DFT results

According to r2SCAN, from the Fermi surface, Al₁₀Fe₂La (#63) has a mean plasma energy ħω_p of 1.99 eV.
According to r²SCAN, the Fe₇Rh (321) surface (#229) has a surface energy σ of 2.58 J/m^2.
According to r²SCAN, AlGe₃S₂₁Y₉ (#146) has a ρ_calc of 3.92 g/cc, a signed distance to the hull of all other phases (positive above) of -4 meV per atom and an atomisation energy per atom of 5.16 eV per atom.
According to r2SCAN+rVV10, C₂Zr₃ (#166) has a ρ_calc of 6.34 g/cc, a signed distance to the hull of all other phases (positive above) of 32 meV per atom, an atomisation energy per atom of 7.54 eV per atom and a DOS at EF of 0.43 per eV per atom.